First-principles data

Task: estimate the BLYP result for Hg substituting for In in beta-tin-type InSb in I-4m2 (under -1% of biaxial strain in the (001) plane, 6.25% Hg).
Answer: electronic DOS in a window of about ±0.4 eV centered on the Fermi energy 0.417 states/eV per atom

Task: estimate the DFT-PBEsol result for hexagonal CrN2Ta in P-6m2.
Answer: electronic DOS in a window of about ±0.4 eV centered on the Fermi energy 0.591 states/eV per atom, degree of spin polarisation around E_F 48.68 % and maximum local spin moment 0.692 μB

Q: What does DFT-r2SCAN give for neutral V(C) (site 2 of 2) in hexagonal CTa in P6_3mc (supercell size: 32 atoms)?
A: The electronic DOS in a window of about ±0.4 eV centered on the Fermi energy is 0.396 states/eV per atom.

Q: What does DFT (LDA) give for hexagonal N2NbTa in P-6m2?
A: The electronic DOS in a window of about ±0.4 eV centered on the Fermi energy is 0.095 states/eV per atom.

Q: What does DFT-PBEsol give for orthorhombic Ba2GeSi in Amm2?
A: The electronic DOS in a window of about ±0.4 eV centered on the Fermi energy is 0.439 states/eV per atom.

Task: estimate the DFT-r2SCAN result for neutral V(Si) in B20 MnSi in P2_13 (supercell size: 32 atoms).
Answer: electronic DOS in a window of about ±0.4 eV centered on the Fermi energy 0.560 states/eV per atom, degree of spin polarisation around E_F 2.22 %, net magnetic moment of the simulation cell (spin only) 31.01 μB and maximum local spin moment 2.386 μB

Task: estimate the DFT-r2SCAN result for trigonal S3Se2Ta2Te3W2 in P3m1.
Answer: electronic DOS in a window of about ±0.4 eV centered on the Fermi energy 0.458 states/eV per atom

Task: estimate the PBE+D3(BJ) result for trigonal Au2O4SiZn in P-3m1 (remark: doubtful).
Answer: electronic DOS in a window of about ±0.4 eV centered on the Fermi energy 0.538 states/eV per atom

Task: estimate the optB88-vdW result for rhombohedral Hf2N5Zr3 in R-3m.
Answer: electronic DOS in a window of about ±0.4 eV centered on the Fermi energy 0.325 states/eV per atom

Task: estimate the DFT-PBEsol result for hexagonal GePt6Si2 in P-6.
Answer: electronic DOS in a window of about ±0.4 eV centered on the Fermi energy 0.223 states/eV per atom

Q: What does DFT (LDA) give for PdSe2 in Pa-3?
A: The electronic DOS in a window of about ±0.4 eV centered on the Fermi energy is 0.571 states/eV per atom.

Task: estimate the DFT (LDA) result for In(Li) in beta-AlLi (1 in every 16 substituted).
Answer: electronic DOS in a window of about ±0.4 eV centered on the Fermi energy 0.221 states/eV per atom

Task: estimate the DFT (LDA) result for tetragonal CuFeSe2 in P4/nmm.
Answer: electronic DOS in a window of about ±0.4 eV centered on the Fermi energy 0.836 states/eV per atom

Task: estimate the AM05 result for Hf substituting for W in WMoGe2Si2 in Amm2 (25% Hf).
Answer: electronic DOS in a window of about ±0.4 eV centered on the Fermi energy 0.256 states/eV per atom

Task: estimate the LAK result for tetragonal CSi5 in I-4m2.
Answer: electronic DOS in a window of about ±0.4 eV centered on the Fermi energy 0.032 states/eV per atom

Task: estimate the DFT-PBEsol result for Th3Co3Sn2Pb in Amm2.
Answer: electronic DOS in a window of about ±0.4 eV centered on the Fermi energy 0.521 states/eV per atom and mixing energy relative to ThCoSn and ThCoPb in the P-62m structure -3.194 meV/atom